Within GGA-PBEsol, Al1 Ga2 In1 O6 (R3, #146) (+2.4% equibiaxial strain in (0001), other strain components zero) is found to have a mean nearest-neighbour (NN) spacing of 1.972 Å, a shortest O nearest-neighbour distance of 1.952 Å and a maximum distance from O to its first-shell neighbors of 2.288 Å.

Ge3 S2 Se2 Sn1 (Pm, #6) (+1.6% equibiaxial strain in (001), other strain components zero) was studied in rev-vdW-DF2, where its mean nearest-neighbour (NN) spacing equals 2.536 Å, its shortest Sn nearest-neighbour distance equals 2.653 Å and its maximum distance from Sn to its first-shell neighbors equals 2.771 Å.

Within GGA-PBEsol, Fe2In (Cmmm) (on the lattice of Fe2Al) is found to have a mean nearest-neighbour (NN) spacing of 2.386 Å and an In-site bond length averaged over the 14 nearest neighbours of 2.626 Å.

BiSb3SeTe5 (R3m) (+1.5% uniaxial strain along [001], other dimensions held) was studied in PBE+D3(BJ), where its mean nearest-neighbour (NN) spacing equals 3.012 Å, its shortest Bi nearest-neighbour distance equals 3.045 Å and its maximum distance from Bi to its first-shell neighbors equals 3.257 Å.

Within PBE+D3(BJ), Hf3 S4 Se2 (P-3m1, #164) (sheared by +2.25% between the [0001] and [1-100] axes) is found to have a mean nearest-neighbour (NN) spacing of 2.582 Å, a shortest Se nearest-neighbour distance of 2.651 Å and a maximum distance from Se to its first-shell neighbors of 2.654 Å.

Within GGA-PBE, Sc4GaB2N7 (Cm) (on the lattice of Sc4InB2N7) is found to have a mean nearest-neighbour (NN) spacing of 1.821 Å and a Ga-site bond length averaged over the 3 nearest neighbours of 1.915 Å.

TaWMoS6 (P3m1) (+1.5% biaxial strain in the (0001) plane, other dimensions held) was studied in r2SCAN+D3(BJ), where its mean nearest-neighbour (NN) spacing equals 2.435 Å, its shortest W nearest-neighbour distance equals 2.427 Å and its maximum distance from W to its first-shell neighbors equals 2.428 Å.

Within GGA-PBE, LaYSc2O6 (P4/mmm) (on the lattice of LaYFe2O6) is found to have a mean nearest-neighbour (NN) spacing of 2.066 Å and a Sc-site bond length averaged over the 6 nearest neighbours of 1.912 Å.